amorphous oxide with a metal composition of In:Ga:Zn = 1:3:6, Zn atom (neighbours O at 1.91, 1.91 and 2.06 Å; nearest metal Ga at 2.88 Å; 1.98 Å from the defect) at an O vacancy (charge +1; the missing O was bonded to 1 In, 1 Ga and 2 Zn; nearest metals Ga at 1.9 Å, Zn at 2.0 Å, Zn at 2.3 Å, In at 2.8 Å and Ga at 3.5 Å) | LAK on r2SCAN geometries (remark: not checked against measurements; a learned potential made the glass; the isotropic part lacks core polarization; this form is never the stable one in HSE06) | isotropic ⁶⁷Zn hyperfine coupling 143 MHz | principal ⁶⁷Zn hyperfine value (smallest in size) 133 MHz | principal ⁶⁷Zn hyperfine value (middle in size) 137 MHz | principal ⁶⁷Zn hyperfine value (largest in size) 159 MHz
amorphous Ga-Zn oxide (Ga:Zn = 1:5), Zn atom (neighbours O at 1.87 and 1.89 Å; nearest metal Zn at 2.64 Å; 1.74 Å from the defect) with the most spin in its sphere at an O vacancy (charge +1; the missing O was bonded to 4 Zn; nearest metals Zn at 1.7 Å, Zn at 1.9 Å, Zn at 2.1 Å, Zn at 2.5 Å and Zn at 3.4 Å) | r²SCAN (remark: not checked against measurements; a learned potential made the glass; the isotropic part lacks core polarization; this form is never the stable one in HSE06) | isotropic ⁶⁷Zn hyperfine coupling 207 MHz | principal ⁶⁷Zn hyperfine value (smallest in size) 195 MHz | principal ⁶⁷Zn hyperfine value (middle in size) 202 MHz | principal ⁶⁷Zn hyperfine value (largest in size) 225 MHz
amorphous In-Zn oxide (In:Zn = 1:5), Zn atom (neighbours O at 1.95, 1.98, 2.01 and 2.26 Å; nearest metal Zn at 2.83 Å; 2.08 Å from the defect) at an O vacancy (charge +1; the missing O was bonded to 2 In and 2 Zn; nearest metals In at 2.0 Å, Zn at 2.1 Å, In at 2.5 Å, Zn at 2.6 Å and Zn at 3.4 Å) | LAK on r2SCAN geometries (remark: not checked against measurements; a learned potential made the glass; it may ionize in a larger cell; the isotropic part lacks core polarization; this form is never the stable one in HSE06) | isotropic ⁶⁷Zn hyperfine coupling 10.6 MHz | principal ⁶⁷Zn hyperfine value (smallest in size) 8.9 MHz | principal ⁶⁷Zn hyperfine value (middle in size) 10.0 MHz | principal ⁶⁷Zn hyperfine value (largest in size) 12.8 MHz
InGaZnO4 (amorphous, low density, 5.53 g/cm³), Zn atom (neighbours O at 1.85, 1.96, 1.99 and 2.04 Å; nearest metal In at 3.08 Å; 3.91 Å from the defect) at interstitial H (charge 0; as H on metal; nearest metals Zn at 1.7 Å, Zn at 1.7 Å, Ga at 3.0 Å, Zn at 3.3 Å and In at 3.4 Å) | HSE06 on r2SCAN geometries (remark: a learned potential made the glass; the structure isn't a minimum in HSE06; the isotropic part lacks core polarization; this form is never the stable one in HSE06) | isotropic ⁶⁷Zn hyperfine coupling 10.6 MHz | principal ⁶⁷Zn hyperfine value (smallest in size) 8.5 MHz | principal ⁶⁷Zn hyperfine value (middle in size) 9.2 MHz | principal ⁶⁷Zn hyperfine value (largest in size) 14.1 MHz
amorphous gallium-zinc oxide (1:1 Ga:Zn), Zn atom (neighbours O at 1.98, 1.99 and 2.02 Å; H at 1.93 Å; nearest metal Ga at 2.92 Å; 1.77 Å from the defect) at an O vacancy holding one H (charge 0; as H on metal; the missing O was bonded to 2 Ga and 1 Zn; nearest metals Zn at 1.8 Å, Ga at 1.9 Å, Ga at 2.1 Å, Zn at 3.4 Å and Ga at 3.5 Å) | LAK on r2SCAN geometries (remark: not checked against measurements; a learned potential made the glass; the isotropic part lacks core polarization; this form is never the stable one in HSE06) | isotropic ⁶⁷Zn hyperfine coupling 55.4 MHz | principal ⁶⁷Zn hyperfine value (smallest in size) 50.3 MHz | principal ⁶⁷Zn hyperfine value (middle in size) 51.5 MHz | principal ⁶⁷Zn hyperfine value (largest in size) 64.6 MHz
amorphous gallium-zinc oxide (2:1 Ga:Zn), Zn atom (neighbours O at 1.86, 1.86 and 1.92 Å; H at 1.68 Å; nearest metal Zn at 3.08 Å; 1.68 Å from the defect) at interstitial H (charge 0; as H on metal; nearest metals Zn at 1.7 Å, Zn at 2.8 Å, Ga at 3.2 Å, Ga at 3.3 Å and Ga at 3.4 Å) | r²SCAN (remark: a learned potential made the glass; the isotropic part lacks core polarization; this form is never the stable one in HSE06) | isotropic ⁶⁷Zn hyperfine coupling -82.0 MHz | principal ⁶⁷Zn hyperfine value (smallest in size) -50.0 MHz | principal ⁶⁷Zn hyperfine value (middle in size) -91.0 MHz | principal ⁶⁷Zn hyperfine value (largest in size) -106 MHz
amorphous oxide with a metal composition of In:Ga:Zn = 2:3:1, Zn atom (neighbours O at 1.93, 1.93, 2.03 and 2.10 Å; nearest metal Ga at 2.74 Å; 2.23 Å from the defect) at an O vacancy (charge +1; the missing O was bonded to 2 In, 1 Ga and 1 Zn; nearest metals In at 1.9 Å, Zn at 2.2 Å, In at 2.4 Å, Ga at 2.6 Å and Ga at 3.7 Å) | LAK on r2SCAN geometries (remark: not checked against measurements; a learned potential made the glass; it may ionize in a larger cell; the isotropic part lacks core polarization; this form is never the stable one in HSE06) | isotropic ⁶⁷Zn hyperfine coupling 19.4 MHz | principal ⁶⁷Zn hyperfine value (smallest in size) 16.4 MHz | principal ⁶⁷Zn hyperfine value (middle in size) 18.4 MHz | principal ⁶⁷Zn hyperfine value (largest in size) 23.5 MHz
amorphous indium-zinc oxide (1:2 In:Zn), Zn atom (neighbours O at 1.91, 1.97 and 2.00 Å; H at 1.64 Å; nearest metal Zn at 2.72 Å; 1.64 Å from the defect) at an O vacancy holding one H (charge 0; as H on metal; the missing O was bonded to 1 In and 3 Zn; nearest metals Zn at 2.0 Å, Zn at 2.2 Å, Zn at 2.3 Å, In at 2.4 Å and Zn at 2.7 Å) | LAK on r2SCAN geometries (remark: not checked against measurements; a learned potential made the glass; it may ionize in a larger cell; the isotropic part lacks core polarization; this form is never the stable one in HSE06) | isotropic ⁶⁷Zn hyperfine coupling 12.2 MHz | principal ⁶⁷Zn hyperfine value (smallest in size) 11.0 MHz | principal ⁶⁷Zn hyperfine value (middle in size) 11.3 MHz | principal ⁶⁷Zn hyperfine value (largest in size) 14.4 MHz
amorphous oxide with a metal composition of In:Ga:Zn = 2:1:2, Zn atom (neighbours O at 1.97, 1.98, 1.99 and 2.09 Å; nearest metal Zn at 2.89 Å; 4.09 Å from the defect) at interstitial H (charge 0; as H on metal; nearest metals Zn at 1.7 Å, Ga at 3.0 Å, Zn at 3.4 Å, In at 3.4 Å and In at 3.5 Å) | r²SCAN (remark: a learned potential made the glass; the structure isn't a minimum in HSE06; the isotropic part lacks core polarization; this form is never the stable one in HSE06) | isotropic ⁶⁷Zn hyperfine coupling -2.6 MHz | principal ⁶⁷Zn hyperfine value (smallest in size) -1.5 MHz | principal ⁶⁷Zn hyperfine value (middle in size) -2.6 MHz | principal ⁶⁷Zn hyperfine value (largest in size) -3.7 MHz
amorphous oxide with a metal composition of In:Ga:Zn = 3:1:2, metal with the most spin at interstitial H (charge 0; with a neutral H atom or a hole on O) | r²SCAN (remark: a learned potential made the glass; the isotropic part lacks core polarization; such forms are almost never the stable ones; most sites ionize in HSE06) | isotropic ⁶⁷Zn hyperfine coupling (mean over 8 sites where that is Zn) -37.0 MHz | isotropic ⁶⁷Zn hyperfine coupling (lowest of 8 sites where that is Zn) -68.0 MHz | isotropic ⁶⁷Zn hyperfine coupling (highest of 8 sites where that is Zn) -2.0 MHz | scatter (1σ) of the isotropic ⁶⁷Zn hyperfine coupling (over 8 sites where that is Zn) 21 MHz
amorphous oxide with a metal composition of In:Ga:Zn = 5:1:6, Zn atom (neighbours O at 1.94, 1.95, 1.96 and 2.21 Å; H at 1.78 Å; nearest metal Zn at 2.96 Å; 1.78 Å from the defect) at interstitial H (charge 0; as H on metal; nearest metals Zn at 1.8 Å, Zn at 1.8 Å, In at 2.1 Å, Zn at 2.9 Å and In at 3.5 Å) | r²SCAN (remark: a learned potential made the glass; the structure isn't a minimum in HSE06; the isotropic part lacks core polarization; this form is never the stable one in HSE06) | isotropic ⁶⁷Zn hyperfine coupling -25.5 MHz | principal ⁶⁷Zn hyperfine value (smallest in size) -17.3 MHz | principal ⁶⁷Zn hyperfine value (middle in size) -22.0 MHz | principal ⁶⁷Zn hyperfine value (largest in size) -37.1 MHz
amorphous oxide with a metal composition of In:Ga:Zn = 1:3:2, Zn atom (neighbours O at 1.96, 1.96, 1.98 and 2.10 Å; H at 1.79 Å; nearest metal Zn at 2.96 Å; 1.79 Å from the defect) at interstitial H (charge 0; as H on metal; nearest metals Zn at 1.8 Å, Ga at 1.9 Å, Ga at 2.8 Å, Ga at 2.8 Å and Zn at 3.1 Å) | HSE06 on r2SCAN geometries (remark: a learned potential made the glass; the isotropic part lacks core polarization; this form is never the stable one in HSE06) | isotropic ⁶⁷Zn hyperfine coupling -54.5 MHz | principal ⁶⁷Zn hyperfine value (smallest in size) -44.9 MHz | principal ⁶⁷Zn hyperfine value (middle in size) -50.9 MHz | principal ⁶⁷Zn hyperfine value (largest in size) -67.7 MHz
amorphous oxide with a metal composition of In:Ga:Zn = 1:2:1, Zn atom (neighbours O at 1.94, 1.97, 2.01 and 2.05 Å; nearest metal In at 2.96 Å; 4.77 Å from the defect) at an O vacancy (charge +1; the missing O was bonded to 1 In, 1 Ga and 1 Zn; nearest metals Ga at 2.0 Å, Zn at 2.0 Å, In at 2.9 Å, Ga at 3.1 Å and Ga at 3.2 Å) | r²SCAN (remark: not checked against measurements; a learned potential made the glass; the isotropic part lacks core polarization; this form is never the stable one in HSE06) | isotropic ⁶⁷Zn hyperfine coupling 12.6 MHz | principal ⁶⁷Zn hyperfine value (smallest in size) 11.8 MHz | principal ⁶⁷Zn hyperfine value (middle in size) 12.2 MHz | principal ⁶⁷Zn hyperfine value (largest in size) 13.8 MHz
amorphous oxide with a metal composition of In:Ga:Zn = 3:1:1, Zn atom (neighbours O at 1.97, 2.00, 2.10 and 2.18 Å; H at 1.70 Å; nearest metal In at 3.16 Å; 1.7 Å from the defect) at interstitial H (charge 0; as H on metal; nearest metals Zn at 1.7 Å, Zn at 2.0 Å, In at 2.9 Å, In at 3.0 Å and In at 3.2 Å) | r²SCAN (remark: a learned potential made the glass; the structure isn't a minimum in HSE06; the isotropic part lacks core polarization; this form is never the stable one in HSE06) | isotropic ⁶⁷Zn hyperfine coupling 16.6 MHz | principal ⁶⁷Zn hyperfine value (smallest in size) 1.5 MHz | principal ⁶⁷Zn hyperfine value (middle in size) 10.5 MHz | principal ⁶⁷Zn hyperfine value (largest in size) 37.9 MHz
amorphous gallium-zinc oxide (1:2 Ga:Zn), Zn atom (neighbours O at 1.89, 1.95 and 1.97 Å; nearest metal Ga at 2.55 Å; 5.38 Å from the defect) at an O vacancy holding one H (charge 0; as H on metal; the missing O was bonded to 2 Ga and 1 Zn; nearest metals Zn at 1.6 Å, Ga at 1.8 Å, Zn at 3.0 Å, Ga at 3.0 Å and Zn at 3.4 Å) | LAK on r2SCAN geometries (remark: not checked against measurements; a learned potential made the glass; the isotropic part lacks core polarization; this form is never the stable one in HSE06) | isotropic ⁶⁷Zn hyperfine coupling 191 MHz | principal ⁶⁷Zn hyperfine value (smallest in size) 176 MHz | principal ⁶⁷Zn hyperfine value (middle in size) 179 MHz | principal ⁶⁷Zn hyperfine value (largest in size) 218 MHz
amorphous indium-zinc oxide (1:1 In:Zn), Zn atom (neighbours O at 1.96, 2.02 and 2.04 Å; nearest metal Zn at 2.78 Å; 1.72 Å from the defect) with the most spin in its sphere at an O vacancy (charge +1; the missing O was bonded to 1 In and 2 Zn; nearest metals Zn at 1.7 Å, Zn at 1.9 Å, In at 2.4 Å, In at 3.4 Å and Zn at 3.6 Å) | HSE06 on r2SCAN geometries (remark: not checked against measurements; a learned potential made the glass; it may ionize in a larger cell; the isotropic part lacks core polarization; this form is never the stable one in HSE06) | isotropic ⁶⁷Zn hyperfine coupling 394 MHz | principal ⁶⁷Zn hyperfine value (smallest in size) 383 MHz | principal ⁶⁷Zn hyperfine value (middle in size) 384 MHz | principal ⁶⁷Zn hyperfine value (largest in size) 416 MHz